* Cs2RbInP2 [Ibam], Cs vacancy: r2SCAN+rVV10 with HSE06 band edges (remark: further charges may be stable) no. of unpaired electrons for defect charge 0 1, no. of unpaired electrons for defect charge -1 0.00
* orthorhombic Fe₇Co [Immm], (011) surface, a half-occupied layer of Fe termination above Fe, Fe, Fe, Fe, Fe and Co: DFT (r2SCAN) work function Φ 4.38 eV
* rhombohedral SrLaSbTe [R3m], Te-site vacancy: r2SCAN+rVV10 with HSE06 band edges (remark: further charges may be stable) zero-phonon transition energy for electron capture by the q = +2 defect 0.47 eV, reorganisation energy λ for electron capture by a centre of charge +2 0.23 eV, ⟨ħω⟩ (e⁻ capture, initial q = +2) 13 meV, lower-bound Huang-Rhys factor for capture of an electron by the defect with charge +2 18.4, classical barrier for electron capture by multiphonon emission at a center of charge +2 0.06 eV
* RbBiCr4O14 [P21/c], self-trapped hole: DFT (r2SCAN) self-trapping energy EST 0.52 eV, level energy relative to the VBM (E − E_VBM) 1.33 eV, strain energy of the distorted lattice 0.81 eV, activation energy for hopping 0.27 eV
* monoclinic Ni₂Ge₃O₈ [C2/m], (100) surface, Ni termination above 2 O: r2SCAN+U site-projected magnetic moment of the outermost Ni atoms 1.59 μB
* geikielite (MgTiO₃), Ti-site vacancy, in the growth that favours it most: r2SCAN with HSE06 band edges energy of formation for net charge -3 with the electron chemical potential at the VBM 13.26 eV, energy of formation for net charge -4 with the electron chemical potential at the VBM 16.00 eV
* tetragonal Mg₂Zn₃SeS₄ [I-4m2], Mg-site vacancy: r2SCAN with HSE06 band edges (remark: further charges may be stable) emission bandwidth at 300 K for electron capture by a center of charge -1 0.37 eV
* cubic Ni₄TiGeO₈ [F-43m], (111) surface, a half-occupied layer of Ni termination above 4 O and Ge, from the bulk band edges: r2SCAN+U conduction band minimum below the vacuum level 1.78 eV
* Ba2P2O7 [Pnma], (101) surface, ending in Ba over BaO2 and PO3, from the bulk band edges: DFT (r2SCAN) ionization energy 4.37 eV
* 2H-WS2 [P63/mmc], Sn on S's site: DD-RSH-CAM emission bandwidth at 300 K for electron capture by a center of charge 0 0.21 eV
* Rb3TiF7 [P4/mbm], (100) surface, ending in Rb over F: DFT (r2SCAN) vertical relaxation of surface rubidium (negative towards the centre of the slab) -0.17 Å
* wurtzite AlN [P63mc], Sc on Al's site next to interstitial H: DFT (r2SCAN) complex binding energy ((Sc(Al)–Hᵢ) (q = +1) from Sc(Al) (q = 0) + Hᵢ (q = +1), positive = bound) 0.47 eV, complex binding energy ((Sc(Al)–Hᵢ) (q = -1) from Sc(Al) (q = 0) + Hᵢ (q = -1), positive = bound) 0.52 eV
* hexagonal CaCuP [P6₃/mmc], Sm atom occupying a Ca lattice site: r2SCAN with HSE06 band edges number of unpaired electrons outside 4f shells in charge state +1 0.00, number of unpaired electrons outside 4f shells in charge state 0 1
* BAs, Be migration by the interstitial mechanism, zinc-blende, charge +2: RPA+ on r2SCAN's orbitals (remark: this method missed its lab check) three-dimensional diffusion barrier 1.17 eV
* hexagonal BaSi₄O₉ [P-6c2], Si-site vacancy, site 6k at 0.45 0.03 0.25: hybrid DFT (HSE06) transition level (-2/-4) above Ev 3.58 eV, transition level (-2/-4) below Ec 2.61 eV
* rhombohedral Y₄PdAg₂Ga [R-3m], (0001) surface, a half-occupied layer of Ag termination above Y: DFT (r2SCAN) work function Φ 3.08 eV